DFT results

r2SCAN run on Cu at the Σ3 (111)[11̄0] symmetric tilt grain boundary in bcc W, GB solute coverage = 1.44 atoms nm⁻² (remark: this method missed its lab check) finished: segregation energy from its most stable site in bulk W (negative if bound) (most stable site) = -1.49 eV